{"formula": "CdMnSe2", "sg": "P3m1", "xc": "PET-OMat-S (machine-learned potential)", "remark": "not the ground state", "lowest zone-center optical phonon frequency (negative if imaginary) [1/cm]": 37.37}